Calculated properties

Formula  Space group  Theory  Density of states at the Fermi energy [per eV per atom]
Sc2FePdC  P4/mmm  DFT (r2SCAN)  0.67
Ni2Sb3  R-3c, #167  DFT (r2SCAN)  0.48
Nb2CrMn  P4/mmm, #123  DFT (r2SCAN)  0.49
Co3IrGa4  I4/mmm, #139  DFT (r2SCAN)  0.28